| compound | case | theory | remark | Co 2p3/2 core-level shift with respect to the substrate line [eV] |
|---|---|---|---|---|
| pristine Co(0001) | surface Co atom (bonded to 9 Co, and to O of the adsorbate; 0.1 Å above the adsorbate-free surface's top heavy atom; one of 2 alike) beside intact adsorbed acetone, adsorbed at a surface density of 1.19 × 10¹⁴ per cm² | RPBE ΔSCF on r2SCAN+rVV10 geometries | about the mean of a spin-split line | -0.15 |